First-principles data

a-InZnO (In:Zn = 2:1), O atom (of a hydroxyl; neighbours Zn at 1.96 Å (which has 4 O), In at 2.18 Å (6 O); H at 0.979 Å; 0.98 Å from the defect) at interstitial H (charge +1; as a hydroxyl; nearest metals Zn at 2.4 Å, Zn at 2.5 Å, In at 2.6 Å, Zn at 2.6 Å and Zn at 3.0 Å), 1 eV broadening, energy scale calibrated to ZnO's measured peak by r²SCAN with half a core hole (remark: not checked against measurements; a learned potential made the glass) -> O K-edge absorption cross section at the 1st of 3 peaks 1.01 Mb, peak absorption cross section at the oxygen K edge (2nd peak out of 3) 1.09 Mb, O K-edge absorption cross section at the 3rd of 3 peaks 1.13 Mb
zinc-blende GaP in F-43m, Si on Ga's site next to interstitial H, charge +1, spin 1/2, about C3v symmetry, nucleus: P with 4 Ga at 2.34 to 2.36 Å, 3.56 Å from the atom with the most spin, mean of 3 alike by r²SCAN on HSE06 geometries (remark: this charge is never the stable one) -> net unpaired spin inside the atomic Voronoi polyhedron 0.014 electrons
Ta–O bond-breaking step in the wet etching of Ta2O5 (modeled by the TaO(OH)2-OTaO(OH)2 cluster) by CH3COOH(aq), 3 further explicit waters, etchant at 1 mol/L, a path on which the metal first binds the new group by ωB97M-V/SMD//B3LYP-D4 (remark: this method missed its lab check; the change with temperature is unreliable; the metal has fewer neighbors than in many solids, so may react far more easily than its film; the metal may hold too few waters; ωB97M-V's barriers on metals are below measured ones; forms with a further bridge, which can be much lower, were left out) -> ΔG‡(80 °C, largest rise from reactants or any earlier minimum) 54.4 kJ/mol, log10 of the Eyring rate constant per bond (s⁻¹) at 80 °C and 1 M etchant 4.8
the gas-phase protolysis Ga(C2H5)F2 + HF → GaF3 + C2H6 by transition-state theory with Eckart tunneling on ωB97M-V//ωB97X-D3(BJ) (remark: this method missed its lab check on rates) -> log10 of the per-collision reaction probability at 100 °C in the high-pressure limit -10.7, log10 of the per-collision reaction probability at 200 °C in the high-pressure limit -9.3, log10 of the per-collision reaction probability at 300 °C in the high-pressure limit -8.4, log10 of the per-collision reaction probability at 400 °C in the high-pressure limit -7.7
a-GaZnO (Ga:Zn = 1:1), O atom (bonded to 3 Ga and 1 Zn; to 3 Ga without the defect; 3.84 Å from the defect) at an O vacancy (charge +2; the missing O was bonded to 2 Ga and 1 Zn; nearest metals Ga at 2.0 Å, Ga at 2.1 Å, Zn at 2.1 Å, Ga at 2.2 Å and Ga at 3.2 Å) by LAK on r²SCAN geometries (remark: such values missed their lab check; a learned potential made the glass; includes a lasting rearrangement of the glass) -> ¹⁷O quadrupolar coupling constant C_Q 3.60 MHz
inward transport of hydrogen atoms at the (100)-oriented molybdenum surface, the most weakly bound atom of an adsorbed layer of 10.1 H atoms/nm² (8 per cell), with the others left on the surface, from its most stable site on the surface to that up to 2.15 Å deep by RPBE on rescaled rev-vdW-DF2 geometries (remark: not checked against measurements; the saddle leads to a state with another adatom moved) -> zero-point-exclusive overall barrier height 0.83 eV
clean rhodium (111) surface, ordered monolayer of the alkyne C10H18 (R-C≡CH → RCC* + ½ H2, R = octyl), 5.36 molecules per nm², 1 per cell by r²SCAN+rVV10 on rev-vdW-DF2 geometries (remark: this kind of calculation missed its lab check; such changes were mostly too negative) -> work function shift relative to the uncoated surface -1.51 eV
amorphous In-Ga oxide (In:Ga = 1:1), In atom (with a share of the trapped electrons; neighbours O at 2.15, 2.17, 2.18 and 2.23 Å; nearest metal In at 2.96 Å; 3.28 Å from the defect) at interstitial H (charge -1; as a hydroxyl; nearest metals Ga at 2.4 Å, In at 2.5 Å, In at 2.6 Å, Ga at 3.1 Å and In at 3.2 Å) by r2SCAN (remark: a learned potential made the glass; metals trap two of the electrons, and in HSE06 such forms are almost never as stable as charge +1; includes a lasting rearrangement of the glass) -> s-electron gain inside the atomic sphere vs. the same atom with no defect 0.09